First-principles data

C on O's site with added F near the interface of amorphous SiO2 on amorphous InGaZnO4, 1.7 Å into the amorphous InGaZnO4 from interface 1; HISS (remark: one site in one model; includes a wider rearrangement of the stack; an unsure charge correction; its depth differs with its charge; not checked against measurements); fluorine binding energy (positive when bound, relative to the free atom) for E_F at the top of the valence band of amorphous InGaZnO4: 0.63 eV; energy released on binding a free F atom, with the Fermi level at mid-gap of amorphous InGaZnO4: 2.41 eV
amorphous Ga-Zn-O with Ga:Zn = 2:1, O atom (bonded to 2 Ga and 1 Zn; 3.54 Å from the defect) at interstitial H (charge -1; as H on metal; nearest metals Ga at 1.6 Å, Ga at 3.3 Å, Ga at 3.4 Å, Ga at 3.5 Å and Ga at 3.5 Å); r2SCAN (remark: such values missed their lab check; a learned potential made the glass; usually not the lowest form at this charge); oxygen-17 quadrupolar coupling C_Q: 4.67 MHz; EFG asymmetry parameter η: 0.67